First-principles data

| Compound | Symmetry | Case | Theory | Result |
|---|---|---|---|---|
| η-Fe3W3C (111) surface | - | - | RPBE | RPBE molecular adsorption energy of CO -1.56 eV |
| rock-salt zirconium mononitride | Fm-3m | neutral V(N) | r2SCAN with the RPA's correction | RPA-corrected nitrogen vacancy formation energy 3.55 eV |